DFT results

| crystal | space group | case | functional | remark | result |
|---|---|---|---|---|---|
| hafnon (hafnium orthosilicate) | - | vacancy-H pair (V$_{Hf}$–H$_{i}$), charge 0, spin 1/2, about C1 symmetry, nucleus: O with 1 Si at 1.70 Å and 1 Hf at 2.40 Å, with the most spin | PBEsol on HSE06 geometries | this charge is never the stable one | isotropic ¹⁷O hyperfine coupling a -17.3 MHz; axial ¹⁷O hyperfine coupling b (A∥ = a + 2b) -90.7 MHz; quadrupole coupling eQVzz/h of ¹⁷O -9.23 MHz; net spin on the atom (in its Voronoi cell) 0.624 electrons |
| alpha-quartz SiO2 | P3221 | P on O's site, charge 0, spin 1/2, about C1 symmetry, nucleus: O with 2 Si at 1.61 Å, 2.97 Å from the atom with the most spin | DD-PBE0 on HSE06 geometries | - | isotropic ¹⁷O hyperfine coupling a -10.5 MHz; axial ¹⁷O hyperfine coupling b (A∥ = a + 2b) -2.05 MHz; quadrupole coupling eQVzz/h of ¹⁷O -5.68 MHz; net spin on the atom (in its Voronoi cell) 0.018 electrons |
| wurtzite ZnO | P63mc | Al on Zn's site next to a vacancy of Zn, charge +1, spin 1, about Cs symmetry, nucleus: O with 4 Zn at 1.95 to 1.98 Å, 3.03 Å from the atom with the most spin, mean of 2 alike | r2SCAN on HSE06 geometries | in a test radical the isotropic part was over 25% off the all-electron value | isotropic ¹⁷O hyperfine coupling a -2.13 MHz; axial ¹⁷O hyperfine coupling b (A∥ = a + 2b) -3.47 MHz |
| monoclinic HfO2 | P21/c | Ni on Hf's site, charge +2, spin 1, about C1 symmetry, nucleus: O with 1 Ni at 2.01 Å and 3 Hf at 2.19 to 2.58 Å, 2.96 Å from the atom with the most spin | HSE06 | a lower, rearranged state exists | isotropic ¹⁷O hyperfine coupling a -7.88 MHz; axial ¹⁷O hyperfine coupling b (A∥ = a + 2b) -6.29 MHz; quadrupole coupling eQVzz/h of ¹⁷O -5.51 MHz; field-gradient asymmetry η 0.45; net spin on the atom (in its Voronoi cell) 0.085 electrons; net s spin on the atom (in its PAW sphere) 0.003 electrons |
| rutile germania | P4$_{2}$/mnm | Ge vacancy (V$_{Ge}$), charge -2, spin 1, about Ci symmetry, nucleus: O with 2 Ge at 1.90 Å, with the most spin, mean of 2 alike | r2SCAN on HSE06 geometries | in a test radical the isotropic part was over 25% off the all-electron value | isotropic ¹⁷O hyperfine coupling a -51.0 MHz; axial ¹⁷O hyperfine coupling b (A∥ = a + 2b) -61.1 MHz |
| ordered Hf$_{0.5}$Zr$_{0.5}$O$_{2}$ | Pc | Ga dopant on a Hf site (Ga$_{Hf}$), polar orthorhombic phase, Hf and Zr in alternate (001) planes, charge 0, spin 1/2, about C1 symmetry, nucleus: O with 1 Hf at 2.03 Å, 1 Ga at 2.05 Å and 1 Zr at 2.15 Å, 2.55 Å from the atom with the most spin | r2SCAN on HSE06 geometries | a lower, rearranged state exists; in a test radical the isotropic part was over 25% off the all-electron value | isotropic ¹⁷O hyperfine coupling a -18.6 MHz; axial ¹⁷O hyperfine coupling b (A∥ = a + 2b) -18.0 MHz |
| β-gallium(III) oxide | C2/m | Co dopant on a Ga site (Co$_{Ga}$), charge -1, spin 3/2, on the Ga site with 6 O at a mean 2.00 Å, about Cs symmetry, nucleus: O with 3 Ga at 1.84 to 2.03 Å and 1 Co at 2.09 Å, 2.09 Å from the atom with the most spin, mean of 3 alike | PBEsol on HSE06 geometries | - | isotropic ¹⁷O hyperfine coupling a -12.8 MHz; axial ¹⁷O hyperfine coupling b (A∥ = a + 2b) -3.16 MHz; net spin on the atom (in its Voronoi cell) 0.052 electrons |
| 4H-SiC | P63mc | Cl on C's site next to interstitial O, 4H polytype, charge 0, spin 1/2, on the quasi-cubic site of C, about Cs symmetry, nucleus: O with 3 Si at 1.68 to 1.99 Å, part of the defect, 3.91 Å from the atom with the most spin | PBEsol on HSE06 geometries | - | isotropic ¹⁷O hyperfine coupling a -3.61 MHz; axial ¹⁷O hyperfine coupling b (A∥ = a + 2b) -0.26 MHz; quadrupole coupling eQVzz/h of ¹⁷O 4.49 MHz; net spin on the atom (in its Voronoi cell) 0.002 electrons |